Computed values

* intermetallic Rh3Cu (C2/m): r2SCAN+D3(BJ)-ATM D(E) averaged from about 0.4 eV below to about 0.4 eV above EF 1.379 states/eV per atom